Task: estimate the r2SCAN+rVV10 result for AgBrCl2 (space group R-3m).
Answer: mh (∥ ab) 1.5 m_0 and mh* (∥ c) 0.98 m_0